Simulation summary

[r2SCAN] diffusion of Zr along the (10-12)[1-210] symmetric tilt GB in hcp Ru (remark: this method missed its lab check): energy of the substitutional Zr above the most stable state of Zr there = 0.00 eV, energy of the pair of substitutional Zr and a vacancy on Ru sites above the most stable state of Zr there = 1.22 eV
[RPBE] Zr diffusion along the Σ11 (113)[1-10] symmetric tilt grain boundary in fcc Al (remark: the same calculation in r2SCAN missed its lab check): energy of the substitutional Zr above the most stable state of Zr there = 0.00 eV, energy of the pair of substitutional Zr and a vacancy on Al sites above the most stable state of Zr there = 0.58 eV